[r2SCAN] GaN3Ti4 [P63/mmc, #194] (remark: metallic, and in good metals electrons carry most of the heat): Wiedemann–Franz electronic thermal conductivity at 300 K = 15 W/(m K), B/G ratio = 1.37, compressional wave velocity = 8.71 km s⁻¹, transverse speed of sound = 5.29 km s⁻¹, Debye velocity = 5.85 km s⁻¹, characteristic Debye temperature Θ = 779 K, κ_min = 2.2 W/(m K)
[r2SCAN] DyIr2Si2 [I4/mmm] (remark: metallic, and in good metals electrons carry most of the heat): Wiedemann–Franz electronic thermal conductivity at 300 K = 40 W/(m K), B/G ratio = 1.65, compressional wave velocity = 5.30 km s⁻¹, transverse speed of sound = 3.07 km s⁻¹, Debye velocity = 3.41 km s⁻¹, characteristic Debye temperature Θ = 400 K, κ_min = 0.99 W/(m K)
[r2SCAN] NbMo2 [I4/mmm] (remark: metallic, and in good metals electrons carry most of the heat): electronic contribution to the thermal conductivity (WF law, PBEsol, 300 K) = 160 W/(m K), B/G ratio = 2.35, compressional wave velocity = 6.25 km s⁻¹, transverse speed of sound = 3.25 km s⁻¹, Debye velocity = 3.64 km s⁻¹, characteristic Debye temperature Θ = 427 K, κ_min = 1.1 W/(m K)
[r2SCAN] In12La4Pt [Im-3m, #229] (remark: metallic, and in good metals electrons carry most of the heat): Wiedemann–Franz electronic thermal conductivity at 300 K = 23 W/(m K), B/G ratio = 1.55, compressional wave velocity = 3.84 km s⁻¹, transverse speed of sound = 2.26 km s⁻¹, Debye velocity = 2.50 km s⁻¹, characteristic Debye temperature Θ = 252 K, κ_min = 0.53 W/(m K)
[r2SCAN] SmCoIn5 [P4/mmm] (remark: metallic, and in good metals electrons carry most of the heat): Wiedemann–Franz electronic thermal conductivity at 300 K = 56 W/(m K), B/G ratio = 1.79, compressional wave velocity = 3.98 km s⁻¹, transverse speed of sound = 2.25 km s⁻¹, Debye velocity = 2.51 km s⁻¹, characteristic Debye temperature Θ = 265 K, κ_min = 0.60 W/(m K)
[r2SCAN] MgN6Ti5 [C2/m, #12] (remark: metallic, and in good metals electrons carry most of the heat): Wiedemann–Franz electronic thermal conductivity at 300 K = 29 W/(m K), B/G ratio = 1.37, compressional wave velocity = 10.3 km s⁻¹, transverse speed of sound = 6.30 km s⁻¹, Debye velocity = 6.96 km s⁻¹, characteristic Debye temperature Θ = 978 K, κ_min = 2.8 W/(m K)
[r2SCAN] Ag2LaPd4 [I4/mmm, #139] (remark: metallic, and in good metals electrons carry most of the heat): Wiedemann–Franz electronic thermal conductivity at 300 K = 37 W/(m K), B/G ratio = 3.94, compressional wave velocity = 4.01 km s⁻¹, transverse speed of sound = 1.75 km s⁻¹, Debye velocity = 1.97 km s⁻¹, characteristic Debye temperature Θ = 223 K, κ_min = 0.60 W/(m K)
[r2SCAN] TiW7 [Im-3m] (remark: metallic, and in good metals electrons carry most of the heat): Wiedemann–Franz electronic thermal conductivity at 300 K = 130 W/(m K), B/G ratio = 2.22, compressional wave velocity = 5.19 km s⁻¹, transverse speed of sound = 2.75 km s⁻¹, Debye velocity = 3.08 km s⁻¹, characteristic Debye temperature Θ = 365 K, κ_min = 0.94 W/(m K)
[r2SCAN] Rh7W [Fm-3m, #225] (remark: metallic, and in good metals electrons carry most of the heat): Wiedemann–Franz electronic thermal conductivity at 300 K = 86 W/(m K), B/G ratio = 1.72, compressional wave velocity = 6.23 km s⁻¹, transverse speed of sound = 3.56 km s⁻¹, Debye velocity = 3.96 km s⁻¹, characteristic Debye temperature Θ = 490 K, κ_min = 1.3 W/(m K)
[r2SCAN] Au3In3Sr [Pmmn, #59] (remark: metallic, and in good metals electrons carry most of the heat): Wiedemann–Franz electronic thermal conductivity at 300 K = 33 W/(m K), B/G ratio = 3.23, compressional wave velocity = 3.15 km s⁻¹, transverse speed of sound = 1.47 km s⁻¹, Debye velocity = 1.66 km s⁻¹, characteristic Debye temperature Θ = 172 K, κ_min = 0.41 W/(m K)
[r2SCAN] CoNiSn4 [P4/mmm, #123] (remark: metallic, and in good metals electrons carry most of the heat): Wiedemann–Franz electronic thermal conductivity at 300 K = 77 W/(m K), B/G ratio = 2.15, compressional wave velocity = 4.43 km s⁻¹, transverse speed of sound = 2.37 km s⁻¹, Debye velocity = 2.65 km s⁻¹, characteristic Debye temperature Θ = 293 K, κ_min = 0.70 W/(m K)
[r2SCAN] Ni6TaZn [P-6m2, #187] (remark: metallic, and in good metals electrons carry most of the heat): Wiedemann–Franz electronic thermal conductivity at 300 K = 28 W/(m K), B/G ratio = 2.71, compressional wave velocity = 5.50 km s⁻¹, transverse speed of sound = 2.73 km s⁻¹, Debye velocity = 3.07 km s⁻¹, characteristic Debye temperature Θ = 404 K, κ_min = 1.2 W/(m K)